Computed values

Q: What does HSE06 give for the point defect Cu$_\text{Si}$ in zinc blende SiGe (space group F$\bar{4}$3m, No. 216) (an ordered alloy, net spin 1 μB at charge 0 and 0 μB at charge -1) (remark: the spin is unsure)?
A: The configuration-coordinate difference ΔQ between the q = 0 and q = -1 equilibrium geometries is 3.81 amu^½ Å and the maximum ionic displacement between the 0 and -1 charge states is 0.17 Å.

Task: estimate the HSE06 result for Ti on B's site in cubic BAs (space group F-43m) (net spin 0 μB at charge +1 and 1 μB at charge 0, in a metastable form at charge +1).
Answer: configuration-coordinate difference ΔQ between the q = +1 and q = 0 equilibrium geometries 0.58 amu^½ Å and maximum ionic displacement between the +1 and 0 charge states 0.02 Å

Q: What does r2SCAN give for the point defect Sb$_\text{Si}$ in sinoite (Si$_{2}$N$_{2}$O) (net spin 1 μB at charge -2 and 0 μB at charge -3, in a metastable form at charge -3) (remark: one charge is never the lowest (negative U); the same atoms are lower as another defect)?
A: The configuration-coordinate difference ΔQ between the q = -2 and q = -3 equilibrium geometries is 2.88 amu^½ Å and the maximum ionic displacement between the -2 and -3 charge states is 0.44 Å.

Task: estimate the HSE06 result for the point defect Ir$_\text{Si}$ in diamond cubic Si (space group Fd$\bar{3}$m, No. 227) (net spin 1 μB at charge 0 and 0 μB at charge -1).
Answer: configuration-coordinate difference ΔQ between the q = 0 and q = -1 equilibrium geometries 2.17 amu^½ Å and maximum ionic displacement between the 0 and -1 charge states 0.11 Å